HISS run on 4H-silicon carbide, P_C–V_C center, on the quasi-cubic site of C and the quasi-cubic site of C, net spin 0 μB at charge +3 and 1 μB at charge +2 (remark: the pair isn't bound at some charges) finished: ΔQ (+3/+2) = 1.75 amu^½ Å, maximum atomic displacement between charge states +3 and +2 = 0.22 Å
r²SCAN run on MgO [Fm-3m], Mn on Mg's site, net spin 3 μB at charge +2 and 4 μB at charge +1 finished: ΔQ (+2/+1) = 1.57 amu^½ Å, maximum atomic displacement between charge states +2 and +1 = 0.23 Å